Crystal & Space group & System & Method & ¹⁴N HFC principal value Aii (lowest in magnitude) [MHz] & Nitrogen-14 hyperfine interaction tensor eigenvalue with the middle absolute value [MHz] & ¹⁴N hyperfine A-tensor eigenvalue with the largest absolute value [MHz] & Core spin-polarisation contribution to the ¹⁴N Fermi contact term [MHz] \\
\hline
wurtzite AlN & No. 186 & complex of a Ti substitutional on Al and a C substitutional on N, charge +1, spin 1/2, about C3v symmetry, nucleus: N with 4 Al at 1.89 to 1.93 Å, 5.04 Å from the atom with the most spin & HSE & -0.03 & -0.03 & 0.93 & -0.26 \\